Formula	System	Theory	Remark	a_iso (29Si, atom with the most spin, q = 0) [MHz]
normal Si-Si bond with added hydrogen near the Si(001)/SiO2 interface in model 3	1.6 Å deep in Si, measured from interface 1	HSE06	one site in one model; the passivant doesn't stay bonded at the defect; the defect moves or rebonds away from this site; this method missed its lab check	-246.7